* aniline adsorbed on Pt(111), with a quarter layer of O in fcc hollows (2×2), coverage 0.94 per nm², intact: rev-vdW-DF2 (remark: a bond of the surface opens) shortest bond from adsorbate C to surface Pt 2.07 Å